DFT results

We ran r²SCAN+U on InTi2RuO5 (Pmma, no. 51) (spin polarisation off) and found that its E_form is -2.4 eV atom⁻¹.
We ran r²SCAN+rVV10 on BiSc2AlTe5 (P3m1) and found that its E_form is -0.9 eV atom⁻¹.
When PtC (P21/m, no. 11) is calculated with r²SCAN+rVV10, the E_form is 0.1 eV atom⁻¹.
When Er2Al3N5 (Cmc21) (no spin) is calculated with r2SCAN meta-GGA, the E_form is -1.7 eV atom⁻¹.
We ran r²SCAN+rVV10 on Hg2GeSiAs4 (I-4, no. 82) and found that its E_form is 0.0 eV atom⁻¹.
When ScGe3N5 (P21/m, no. 11) (spin polarisation off) is calculated with r2SCAN meta-GGA, the E_form is -0.6 eV atom⁻¹.
We ran r2SCAN meta-GGA on Ca4TiAs4 (P212121, no. 19) and found that its E_form is -1.3 eV atom⁻¹.
When CsCl-type TiZn is calculated with r2SCAN meta-GGA, the E_form is -0.2 eV atom⁻¹.
We ran r²SCAN+rVV10 on Fe3Ni3Sb4 (P-1, no. 2) and found that its E_form is 0.0 eV atom⁻¹.
When Pd5Te (C2/m, no. 12) is calculated with GGA-PBEsol, the E_form is -0.2 eV atom⁻¹.
When FeSn2Ge (P-3m1, no. 164) is calculated with r2SCAN meta-GGA, the E_form is 0.1 eV atom⁻¹.
We ran r²SCAN+rVV10 on NiGa2Sb3 (P3m1) and found that its E_form is -0.2 eV atom⁻¹.
We ran r²SCAN+U on GaTiO3 (Cmcm, no. 63) and found that its E_form is -2.6 eV atom⁻¹.
When Ba5Bi2O2 (P4/mmm, no. 123) is calculated with r²SCAN+rVV10, the E_form is -1.9 eV atom⁻¹.
We ran r²SCAN+U on TlFeO(CO3) (P-1, no. 2) and found that its E_form is -1.5 eV atom⁻¹.
When PtGa2 (P-62m) is calculated with r2SCAN meta-GGA, the E_form is -0.5 eV atom⁻¹.
When Sc10Ti13N27 (Cm, no. 8) is calculated with r2SCAN meta-GGA, the E_form is -1.9 eV atom⁻¹.
When Zr5B3 (R-3m, no. 166) is calculated with r2SCAN meta-GGA, the E_form is -0.6 eV atom⁻¹.
When Th4AuAs3 (I4/mmm, no. 139) is calculated with r²SCAN+rVV10, the E_form is -1.3 eV atom⁻¹.
When Mg3BeO4 (Cmc21, no. 36) is calculated with HSE06 hybrid DFT, the E_form is -2.8 eV atom⁻¹.
We ran r2SCAN meta-GGA on Sr3LaWN5 (P21/c, no. 14) and found that its E_form is -1.2 eV atom⁻¹.
We ran r²SCANh on BaCo2O3 (Fdd2, no. 43) and found that its E_form is -1.9 eV atom⁻¹.
When NaTcO(AsO4) (Pnma, no. 62) is calculated with r2SCAN meta-GGA, the E_form is -1.6 eV atom⁻¹.
When TiCrC2 (P63/mmc, no. 194) is calculated with r2SCAN meta-GGA, the E_form is -0.4 eV atom⁻¹.
When Zn5N3 (P-3m1) is calculated with r2SCAN meta-GGA, the E_form is 0.0 eV atom⁻¹.
We ran r2SCAN meta-GGA on Li2Fe2Ru2O9 (P3c1, no. 158) and found that its E_form is -1.5 eV atom⁻¹.
When CaAs (P-62m, no. 189) is calculated with r²SCAN+rVV10, the E_form is -1.3 eV atom⁻¹.
We ran r2SCAN meta-GGA on RhSCl (P3m1, no. 156) and found that its E_form is -0.8 eV atom⁻¹.
We ran HSE06 hybrid DFT on In5GaAl6O18 (P-31m, no. 162) and found that its E_form is -2.4 eV atom⁻¹.
We ran r2SCAN meta-GGA on Mn2GeO4 (P-42m, no. 111) and found that its E_form is -1.8 eV atom⁻¹.
When ScTi3O6 (C2/c, no. 15) is calculated with r²SCAN+U, the E_form is -3.3 eV atom⁻¹.
We ran r²SCAN+U on ZnMoO3 (R-3c, no. 167) and found that its E_form is -1.8 eV atom⁻¹.